Calculated properties

HgGa2Se2 (R-3m), neutral Se vacancy by r²SCAN+D4 => change in net magnetic moment per vacancy 0.00 μB
GaTeCl (Pnnm, No. 58) by HSE => calculated energy gap 3.03 eV
AgHg2AlS4 (I-42m) by r²SCAN+rVV10 => smallest vertical gap to the next band up among states near the conduction band edge 2.70 eV, m*_e along the lightest axis 0.15 mₑ, electron effective mass in the heaviest direction 0.15 mₑ, energy of the lowest opposite-spin conduction state above the conduction band minimum 0.00 eV, splitting between the lowest and next conduction bands at the conduction band minimum 2.78 eV, minimum splitting between the top two valence bands near the VBM 0.09 eV
K2Ni12As7 (P-6, No. 174) by r²SCAN => formation energy -0.27 eV/atom
Zr26AuP27 (Fm-3m, No. 225) by r²SCAN => magnetic moment 0.00 μB/atom
Ti3Al5 (Cmmm, No. 65) by r²SCAN => formation energy -0.43 eV/atom
Hf2Ti2N3 (31-1) surface (C2/m, No. 12) by BEEF-vdW, on RPBE's structures => adsorption energy ΔE_H calculated with the BEEF-vdW functional -0.65 eV
HgZnGe2As4 (I-4, No. 82) by derived from HSE06, and from the study of doping limits (r²SCAN+rVV10, against HSE06's band edges) => energy difference between the n-type and p-type doping limits 0.81 eV
BaSr2O3 (P-3m1, No. 164), start: r²SCAN by GW (G0W0@r²SCAN) => calculated energy gap 4.84 eV
TiAu2 (I4/mmm, No. 139), nonmagnetic calculation by r²SCAN => bulk modulus K 169 GPa
Ba3LaS4 (011) surface (P2/c, No. 13) by r²SCAN+rVV10 => surface formation energy 0.74 J m⁻²
Y3C (Immm, No. 71) by rev-vdW-DF2 => calculated energy gap 0.00 eV
V5Ge3 (I4/mcm) by r²SCAN => formation energy -0.42 eV/atom; vs experiment: formation enthalpy -0.4299 eV/atom (tetragonal, 298 K)
Zr2AuBe2 (P4/mbm, No. 127) by r²SCAN => bulk modulus K 138 GPa
TiTaSi (Fddd), interstitial Ni by revTPSS => Ni binding energy (one added atom) -2.09 eV, volume change on inserting one Ni atom 11.5 Å3, Δμ_tot of the cell upon incorporation of a single Ni atom 0.00 μB
V4Zn5 (I4/mmm) by r²SCAN => elongation of the equilibrium crystal shape 1.07, ECS flatness 1, surface area fraction of the dominant form on the equilibrium crystal shape 33 %, area-weighted mean surface energy from the Wulff construction 1.78 J m⁻², ΔE_f (5 nm particle) 0.110 eV/atom, Wulff crystal sphericity 0.95
antiperovskite Sc3InC (210) surface (Pm-3m, No. 221) by r²SCAN+rVV10 => surface formation energy 2.17 J m⁻²
FeCo10B3 (Fm-3m, No. 225), lithium dissolved at low concentration by r²SCAN => solution energy of Li 0.51 eV, heat of solution of lithium at its solubility limit 0.51 eV, V(cell with one Li solute) − V(pristine cell) 0.3 Å3
CaCuF4 (I4/mcm, No. 140) by r²SCAN+U+rVV10 => ρ_calc 4.05 g cm⁻³, energy above the convex hull of competing phases -13 meV/atom
Ca3AlAs3 (Pnma) by an optimally tuned hybrid (PBE-based, with a spin-orbit correction) => calculated direct–fundamental bandgap difference (optimally tuned hybrid functional) 0.00 eV
Gd2MgO4 (Pnma, No. 62) by HSE => calculated direct gap E_g^dir 4.59 eV
TiV2O4 (Fd-3m, No. 227) by r²SCAN+U => bulk modulus K 181 GPa
MgAl10O16 (R3m) by r²SCAN => shear modulus of elasticity 113 GPa, modulus of elasticity 287 GPa
Ti10O13 (C2/m), (205) surface by r²SCAN => work function φ 2.29 eV
Fe2CuGe2 (Pmma, No. 51) by r²SCAN => ρ_calc 7.88 g cm⁻³, energy above the convex hull of competing phases 52 meV/atom, cohesive energy of the solid 4.19 eV/atom, D(E_F) 0.28 per eV per atom
Cs5P2I (001) surface (I4/mcm, No. 140) by r²SCAN+rVV10 => surface formation energy 0.19 J m⁻²
Nb2InB (P6_3/mmc, No. 194) by r²SCAN+rVV10 => formation energy -0.48 eV/atom
rhombohedral molybdenum diboride (10-14) surface by the study of adsorption in HSE06+D4 (starting from r²SCAN's structures) => H adsorption energy (HSE06+D4) -1.07 eV, S adsorption energy (HSE06+D4) -2.34 eV, HSE06+D4 adsorption energy difference (H minus S) 1.27 eV
Mg17GaAl11 (Cm, No. 8), interstitial Co atom by r²SCAN => Co binding energy (one added atom) -0.28 eV, volume change on inserting one Co atom 12.8 Å3, Δμ_tot of the cell upon incorporation of a single Co atom 0.00 μB
In7Ga24BN32 (P-43m, No. 215) by HSE => HSE06 frequency of the strongest IR mode 529 cm-1, IR intensity of the strongest mode (HSE06) 37122 km/mol per formula unit, total IR intensity per unit volume (HSE06) 78.97 km/mol per Å³, relative contribution of the most intense peak to the total infrared intensity at the HSE06 level 61 %, ω_max(Γ) in HSE06 without LO-TO splitting 768 cm-1
Ag2MgGeO4 (I-4) by r²SCAN+rVV10 => formation energy -1.51 eV/atom
In3AlN4 (Cm, No. 8), interstitial Mg atom by r²SCAN => volume change on inserting one Mg atom 14.5 Å3, Δμ_tot of the cell upon incorporation of a single Mg atom 0.00 μB